DFT results

1. reaction 1/2 [RhCl(CO)2]2(g) → Rh(s) + 1/2 Cl2(g) + 2 CO(g): ωB97M-V with measured sublimation enthalpies (remark: this method missed its lab check) reaction enthalpy ΔH at T = 298 K 1.49 eV
2. the reaction Ru(acac)2(CO)2(g) + 2 BH3(g) → Ru(s) + 2 BH2OC(CH3)(CHC(CH3)(O))(g) + 1/4 Hacac(g) + 3/4 CO2(g), Hacac: acetylacetone (enol), acac: acetylacetonate: CCSD(T) with measured sublimation enthalpies reaction enthalpy ΔH at T = 298 K -4.02 eV
3. the reaction MoH2(EtCp)2(g) + 4 H2(g) → Mo(s) + 7 C2H4(g): CCSD(T) with measured sublimation enthalpies reaction enthalpy ΔH at T = 298 K 2.12 eV
4. the reaction Ir(CH2CHCHCH2)Cp(g) + 18 HCOOH(g) → Ir(s) + 27 CO(g) + 29/2 H2(g) + 9 H2O(g): ωB97M(2) with measured sublimation enthalpies (remark: the same calculation in ωB97M-V missed its lab check) reaction enthalpy ΔH at T = 298 K 15.57 eV